DFT results

orthorhombic In2ZnAs2Te(010) slab (No. 44) by DFT-r2SCAN => surface energy per unit area 0.41 J m-2
tetragonal Mo2V2TaC3(001) slab (No. 139) by DFT-PBEsol => surface energy per unit area 2.08 J m-2
rhombohedral Co2Fe5(11-20) slab (No. 166) by DFT-r2SCAN => surface energy per unit area 2.66 J m-2
orthorhombic IrRh4Zr(131) slab (No. 65) by DFT-r2SCAN => surface energy per unit area 2.23 J m-2